* Si-O bond breaking by HF2⁻ in the water-solvated Si(CH3)(OH)2-OSiH3 cluster model of a low-permittivity organosilicate, cluster-continuum, 1 added explicit waters, etchant at 1 M, addition–elimination via an adduct: DLPNO-CCSD(T)/CBS//B3LYP-D4 plus ωB97M-V/SMD solvation (remark: this method missed its lab check; with so few waters the separated reactants lie too high, so the etchant seems too reactive) G_rel of the reactant complex (RC) at 25 °C, with the infinitely separated reactants set to zero 11.4 kJ mol⁻¹, ΔG‡(TS1) vs. separated reactants (Si–F formation, 25 °C) 56.2 kJ mol⁻¹, ΔG(INT) vs. separated reactants (adduct, 25 °C) 41.9 kJ mol⁻¹, ΔG(TS2, Si–O cleavage + H transfer) vs. separated reactants at 25 °C 56.1 kJ mol⁻¹, ΔG(separated reactants → product complex) at 25 °C 7.6 kJ mol⁻¹
* aqueous oxidation of the Si-P bond of SiH2(OH)-PH2 (a cluster model of phosphorus-doped silicon) by H2O2 with F⁻, extra explicit H2O: 3, etchant: 1 M and preassociated, oxidation: multistep: PBE0-D3(BJ)/SMD//B3LYP-D4 (remark: this method missed its lab check) G_rel of the reactant complex (RC) at 25 °C, with the infinitely separated reactants set to zero 5.0 kJ mol⁻¹, ΔG at 25 °C from the separated reactants to the first transition state (Si–O bond formation with hydrogen transfer) 55.0 kJ mol⁻¹, ΔG(INT) vs. separated reactants (adduct, 25 °C) 50.8 kJ mol⁻¹, TS2 Gibbs energy relative to the reactant asymptote, P-O forming, Si-P breaking, O-O breaking, 2 H transfers, 25 °C 63.1 kJ mol⁻¹, ΔG(separated reactants → product complex) at 25 °C -393.5 kJ mol⁻¹
* H3O⁺-assisted hydrolysis of the Sn–N bond of Sn(OH)3-NHSn(OH)3 (a model cluster for the oxidized tin nitride surface) in water, 3 more waters included explicitly, 1 mol dm⁻³ etchant, proceeds by hydrolysis: ωB97M-V/C-PCM//B3LYP-D4 (remark: this method missed its lab check; includes the metal's uptake of water; the metal may hold too few waters; forms with a further bridge, which can be much lower, were left out) G_rel of the reactant complex (RC) at 25 °C, with the infinitely separated reactants set to zero -115.7 kJ mol⁻¹, ΔG(separated reactants → product complex) at 25 °C -143.1 kJ mol⁻¹
* the aqueous cleavage of the Si-O bond of Si((CH2)3NH2)(OH)2-OSiH3 (a cluster model of a low-k film or a silane's monolayer) by H3PO4, 3 further explicit waters, etchant at 1 mol/L, associative path: ωB97M-V/C-PCM//B3LYP-D4 (remark: this method missed its lab check) G_rel of the reactant complex (RC) at 25 °C, with the infinitely separated reactants set to zero -22.8 kJ mol⁻¹, ΔG(INT) vs. separated reactants (adduct, 25 °C) 5.7 kJ mol⁻¹, ΔG(TS2, Si–O cleavage + H transfer) vs. separated reactants at 25 °C 29.1 kJ mol⁻¹, ΔG(separated reactants → product complex) at 25 °C -23.2 kJ mol⁻¹
* O-O-bond-conserving cleavage of the Si-N bond of Si(NH2)2(OH)-NH2 by anionic HO2⁻ in water (cluster model of silicon nitride), plus 3 explicit H2O, etchant conc. 1 M, proceeding associatively: DLPNO-CCSD(T)/CBS//B3LYP-D4 plus ωB97M-V/SMD solvation (remark: this method missed its lab check) G_rel of the reactant complex (RC) at 25 °C, with the infinitely separated reactants set to zero 3.7 kJ mol⁻¹, ΔG‡(TS1) vs. separated reactants (Si–O formation, 25 °C) 40.6 kJ mol⁻¹, relative Gibbs energy of intermediate 1 (adduct, 25 °C, separated reactants = 0) 17.8 kJ mol⁻¹, Gibbs free energy of the second transition state (H transfer) relative to the separated reactants at 25 °C 33.3 kJ mol⁻¹, ΔG of the second intermediate vs. separated reactants (adduct, 25 °C) 8.2 kJ mol⁻¹, Gibbs energy ΔG of transition state 3 (hydrogen transfer step) with respect to infinitely separated reactants at 25 °C 16.1 kJ mol⁻¹
* aqueous Si(SiH3)3-H + HF2⁻ reaction (Si-H cleavage, Si cluster model), plus 6 explicit H2O, etchant conc. 1 M, proceeding associatively: PBE0-D3(BJ)/SMD//B3LYP-D4 (remark: this method missed its lab check) G_rel of the reactant complex (RC) at 25 °C, with the infinitely separated reactants set to zero 29.1 kJ mol⁻¹, ΔG‡(TS1) vs. separated reactants (Si–F formation, 25 °C) 84.1 kJ mol⁻¹, ΔG(INT) vs. separated reactants (adduct, 25 °C) 66.6 kJ mol⁻¹, G_TS2 − ΣG(isolated reactants) at 25 °C (cleavage of the Si–H bond accompanied by 2 H transfers) 101.1 kJ mol⁻¹, ΔG(separated reactants → product complex) at 25 °C -6.5 kJ mol⁻¹
* the aqueous cleavage of the Ge-Si bond of GeH2(SiH3)-SiH3 (a cluster model of SiGe) by F⁻, 6 further explicit waters, etchant at 1 mol/L, direct path with no adduct: ωB97M-V/SMD//B3LYP-D4 (remark: this method missed its lab check) G_rel of the reactant complex (RC) at 25 °C, with the infinitely separated reactants set to zero 18.6 kJ mol⁻¹, first-intermediate Gibbs energy relative to separated reactants, with the bond cleaved and a new group on the center at 25 °C 158.6 kJ mol⁻¹, second-intermediate free energy referenced to the free reactants (bond broken, entering group bonded to the centre, 25 °C) 153.1 kJ mol⁻¹, Gibbs energy ΔG of transition state 3 (hydrogen transfer step) with respect to infinitely separated reactants at 25 °C 158.8 kJ mol⁻¹, ΔG(separated reactants → product complex) at 25 °C 40.5 kJ mol⁻¹
* the aqueous oxidation of the Ge-Si bond of GeH(OH)2-SiH3 (a cluster model of SiGe) by H2O2 with F⁻, 3 further explicit waters, etchant at 1 mol/L, its parts already together, multistep oxidation: ωB97M-V/SMD//B3LYP-D4 (remark: this method missed its lab check) G_rel of the reactant complex (RC) at 25 °C, with the infinitely separated reactants set to zero 13.7 kJ mol⁻¹, ΔG‡(TS1) vs. separated reactants (Si–F formation, 25 °C) 63.6 kJ mol⁻¹, relative Gibbs free energy of Int1 (bond unbroken, 25 °C, separated reactants = 0) 9.4 kJ mol⁻¹, Gibbs free energy of the second intermediate (bond cleaved, nothing in its place) relative to the separated reactants at 25 °C 16.9 kJ mol⁻¹, free energy of the third intermediate referenced to infinitely separated reactants (bond cleaved, no new group in its place) at 25 °C -4.7 kJ mol⁻¹, Gibbs energy of the fourth intermediate relative to the separated reactants (with the bond broken and nothing in its place, 25 °C) 34.2 kJ/mol
* aqueous cleavage of the Ge-O bond of Ge(GeH3)3-OH (a cluster model of germanium) by OH⁻, plus 3 explicit H2O, etchant conc. 1 M, proceeding associatively: r2SCAN-D4/SMD//B3LYP-D4 (remark: this method missed its lab check) G_rel of the reactant complex (RC) at 25 °C, with the infinitely separated reactants set to zero 5.3 kJ mol⁻¹, ΔG(INT) vs. separated reactants (adduct, 25 °C) 33.9 kJ mol⁻¹, ΔG(TS2, Ge–O cleavage + H transfer) vs. separated reactants at 25 °C 29.8 kJ mol⁻¹, ΔG(separated reactants → product complex) at 25 °C 3.6 kJ mol⁻¹
* aqueous oxidation of the Ge-Ge bond of GeH3-GeH3 (a cluster model of germanium) by H2O2 with HCl, microsolvated by 3 additional waters, 1 M etchant with its components preassociated, oxidation in a single step: ωB97M-V/C-PCM//B3LYP-D4 (remark: this method missed its lab check) G_rel of the reactant complex (RC) at 25 °C, with the infinitely separated reactants set to zero 52.4 kJ mol⁻¹, ΔG(separated reactants → product complex) at 25 °C -331.0 kJ mol⁻¹
* the aqueous cleavage of the Si-O bond of Si(OH)3-OH by F⁻, 6 further explicit waters, etchant at 1 mol/L, associative path: LC-ωPBE-D3(BJ)/SMD//B3LYP-D4 (remark: this method missed its lab check) G_rel of the reactant complex (RC) at 25 °C, with the infinitely separated reactants set to zero 6.7 kJ mol⁻¹, ΔG‡(TS1) vs. separated reactants (Si–F formation, 25 °C) 39.5 kJ mol⁻¹, ΔG(INT) vs. separated reactants (adduct, 25 °C) 27.6 kJ mol⁻¹, Gibbs free energy of TS2 (Si–O bond cleavage with 2 H transfers) relative to the separated reactants at 25 °C 69.9 kJ mol⁻¹, ΔG(separated reactants → product complex) at 25 °C 15.5 kJ mol⁻¹
* Hf-O bond breaking by H3PO4(aq) in HfO2 modeled as a Hf(OH)F2-OHf(OH)3 cluster, 3 additional explicit water molecules, 1 M etchant, pathway in which the metal first binds the incoming group: ωB97M-V/SMD//B3LYP-D4 (remark: this method missed its lab check; includes the metal's uptake of water; the metal may hold too few waters; forms with a further bridge, which can be much lower, were left out) G_rel of the reactant complex (RC) at 25 °C, with the infinitely separated reactants set to zero -117.9 kJ mol⁻¹, ΔG‡(TS1) vs. separated reactants (Hf–O formation, 25 °C) -101.4 kJ mol⁻¹, ΔG for forming the first intermediate, with the bond unbroken and a new non-water ligand on the metal, from the separate reactants at 25 °C -165.2 kJ mol⁻¹, Gibbs free energy of the second intermediate (bond intact, new non-water ligand on the metal) relative to the separated reactants at 25 °C -115.8 kJ mol⁻¹, ΔG(separated reactants → product complex) at 25 °C -142.8 kJ mol⁻¹
* OH⁻-mediated Ti–O bond cleavage in the TiF3-OSi(OH)3 cluster model of titanium silicate in aqueous solution, 3 more waters included explicitly, 1 mol dm⁻³ etchant, proceeds by hydrolysis: r2SCAN-D4/SMD//B3LYP-D4 (remark: this method missed its lab check; includes the metal's uptake of water; the metal may hold too few waters; forms with a further bridge, which can be much lower, were left out) G_rel of the reactant complex (RC) at 25 °C, with the infinitely separated reactants set to zero -108.1 kJ mol⁻¹, G(TS) − ΣG(isolated reactants) for Ti–O bond cleavage at 25 °C -78.1 kJ mol⁻¹, ΔG(separated reactants → product complex) at 25 °C -94.2 kJ mol⁻¹
* acid hydrolysis of the Si–N bond of SiF2-NH in the SiF2NH(SiH2NH) ring (silicon nitride cluster model) with H3O⁺ in aqueous solution, adduct-free direct pathway, 1 M etchant, 3 added explicit waters: PBE0-D3(BJ)/SMD//B3LYP-D4 (remark: this method missed its lab check) G_rel of the reactant complex (RC) at 25 °C, with the infinitely separated reactants set to zero 28.2 kJ mol⁻¹, ΔG(separated reactants → product complex) at 25 °C -107.6 kJ mol⁻¹
* reaction of SiF3-OPO(OH)2 (phosphosilicate glass model cluster) with H3PO4 in water to break the Si–O bond, plus 3 explicit H2O, etchant conc. 1 M, proceeding associatively: LC-ωPBE-D3(BJ)/SMD//B3LYP-D4 (remark: this method missed its lab check) G_rel of the reactant complex (RC) at 25 °C, with the infinitely separated reactants set to zero -5.6 kJ mol⁻¹, ΔG‡(TS1) vs. separated reactants (Si–O formation, 25 °C) 1.7 kJ mol⁻¹, ΔG(INT) vs. separated reactants (adduct, 25 °C) -31.5 kJ mol⁻¹, Gibbs free energy of TS2 (Si–O bond cleavage with 2 H transfers) relative to the separated reactants at 25 °C 2.7 kJ mol⁻¹, ΔG(separated reactants → product complex) at 25 °C -26.3 kJ mol⁻¹
* the aqueous oxidation of the Si-H bond of SiH(CH3)2-H (a cluster model of hydrogen-rich SiC or SiCO) by H2O2, 3 further explicit waters, etchant at 1 mol/L, one-step oxidation: PBE0-D3(BJ)/SMD//B3LYP-D4 (remark: this method missed its lab check) G_rel of the reactant complex (RC) at 25 °C, with the infinitely separated reactants set to zero 26.6 kJ mol⁻¹, free energy of activation (ΔG‡) measured from the separate reactants for rupture of the Si-H and O-O bonds to give new Si-O and H-O bonds at 25 °C 139.7 kJ mol⁻¹, ΔG(separated reactants → product complex) at 25 °C -410.8 kJ mol⁻¹